r2SCAN+U shifted to the HSE06 gap predicts that ZrCr$_2$Ba$_3$O$_9$ in C2, #5 has a long-wavelength refractive index of 2.35, an electronic part of the relative permittivity (ε$_{el}$) of 5.52, a 589 nm refractive index of 2.59, a birefringence in the long-wavelength limit of 0.198, a 589 nm birefringence of 0.448 and a direct absorption edge (α = 1 μm⁻¹) of 2.56 eV.
r2SCAN+SOC predicts that NpLaCaO$_6$ in P$\bar{3}$1c, #163 has a magnitude of the valence-band spin splitting of 0.00 meV, a linear spin-splitting coefficient for holes of 0.00 eV Å, a spin splitting of the conduction band of 0.00 meV and a CB spin-splitting coefficient α of 0.00 eV Å.
r2SCAN meta-GGA gives SnGaIn in Fmmm, #69 an atomic volume of 24.2 Å^3/atom.
r2SCAN meta-GGA predicts that LaRu2Ga3 in Cmcm has a first-neighbor distance r(Ru–Ga) of 2.47 Å and a first-neighbor distance r(La–Ga) of 3.05 Å.
r2SCAN+rVV10 shifted to the HSE06 gap predicts that AgCuInGaTe4 in I-4 has a refractive index for 589 nm light polarised normal to the c axis of 3.89 and a refractive index n in the crystallographic c direction at λ = 589 nm of 3.87.
r2SCAN meta-GGA predicts that Pt$_4$YLa in F$\bar{4}$3m, #216 has a g(E$_F$) of 0.25 per eV per atom.
r2SCAN meta-GGA gives Pt$_6$NiCo$_2$ in Fmmm, #69 a net spin moment of 0.81 μ_B/atom.
r2SCAN+rVV10 predicts that Y$_4$SiBiSe$_2$ in P2/m, #10 has an average partial charge on yttrium by Bader partitioning of 1.73 e, an average partial charge on silicon by Bader partitioning of -2.16 e, an average partial charge on bismuth by Bader partitioning of -1.71 e and an average partial charge on selenium by Bader partitioning of -1.53 e.
HSE06 hybrid DFT predicts that TaFe$_2$Te$_3$ in P2$_1$/m, #11 has a calculated band gap of 0.00 eV.
r2SCAN+U shifted to the HSE06 gap predicts that Co$_2$MnV$_3$P$_6$O$_{24}$ in P1, #1 has a refractive index at 589 nm in a direction 53° from the a axis of 1.59, a refractive index at 589 nm in a direction 39° from the a axis of 1.75 and a refractive index (589 nm, 38° from c) of 1.82.
r2SCAN meta-GGA gives the 193Ir Mössbauer spectrum of Al$_4$CuIrCa$_2$ in Amm2, #38 an iridium isomer shift referenced to metallic iridium of 1.11 mm/s.
r2SCAN+rVV10 shifted to the HSE06 gap predicts that Zn$_2$PAt in I$\bar{4}$2d, #122 has a long-wavelength refractive index of 2.68, an electronic part of the relative permittivity (ε$_{el}$) of 7.18, a 589 nm refractive index of 2.96, a birefringence in the long-wavelength limit of 0.057, a 589 nm birefringence of 0.111 and a direct absorption edge (α = 1 μm⁻¹) of 2.24 eV.
r2SCAN meta-GGA gives RbBaF6 in Pm-3 a m$_e$* of 43.00 m₀.
r2SCAN+rVV10 shifted to the HSE06 gap predicts that SnScCuTe$_3$ in Cmcm, #63 has a calculated absorption onset energy minus bandgap of 0.86 eV, a direct absorption edge (α = 10 μm⁻¹) of 1.80 eV, an absorption coefficient at 589 nm from direct transitions of 36 per μm and a η$_{max}$ of an ideal 0.5 μm thick solar cell (direct transitions only) of 9.4 %.
r2SCAN+rVV10 predicts that C$_{12}$H$_{11}$FeNO$_5$S in P$\bar{1}$, #2 has a density of states effective mass for electrons of 8.0 m₀, an effective density of states at the conduction band edge at room temperature of 5.6e+20 cm^-3, a CB1–CB2 separation of 0.06 eV, a hole effective mass of 25 m₀, a m*$_{DOS}$,h of 12 m₀ and a 300 K effective density of valence-band states N$_V$ of 1e+21 cm^-3.
r2SCAN+U+rVV10 gives C12H44Cl2MnN8O10 in P-1 a net spin moment of 0.06 μ_B/atom.